monoclinic Ti2MoWS2Te6 (Cm, monoclinic) by rVV10 → K_0 39 GPa
triclinic Hg6S2TeSe3 (P1, triclinic) by PET-MAD-S 1.6 (machine-learned potential) → K_0 47 GPa
A15 Zr3Sn by PET-OMAD-S (machine-learned potential) → K_0 95 GPa
rhombohedral Ba2AuAs (R-3m, rhombohedral) by PET-OMat-S (machine-learned potential) → K_0 22 GPa
Pd3AgCu2 (P4/mmm) by PET-OMAD-S (machine-learned potential) → K_0 157 GPa
trigonal Hf2Zr2CN3 (P-3m1, trigonal) by SevenNet-0 (machine-learned potential) → K_0 254 GPa
rhombohedral BaCaBiPO6 (R3, rhombohedral) by DFT-PBEsol → K_0 136 GPa
rhombohedral SrCa3Ag6Ge2 (R3m, rhombohedral) by DFT-PBEsol (remark: doubtful: it relaxed to a cell whose proportions differ from the given one's by over 8%) → K_0 63 GPa
K2SrCd2S4 (C2/m) by DFT-PBEsol → K_0 26 GPa
orthorhombic Ba3Mn2O5 (Immm, orthorhombic) by CHGNet 0.3.0 (machine-learned potential) (remark: not the ground state; doubtful: it relaxed to a cell whose proportions differ from the given one's by over 8%) → K_0 68 GPa
Ag2Al2SeS3 (C2) by PET-OMAD-S (machine-learned potential) → K_0 67 GPa
rhombohedral CsAlC2O6 (R-3, rhombohedral) by PET-OMat-S (machine-learned potential) → K_0 59 GPa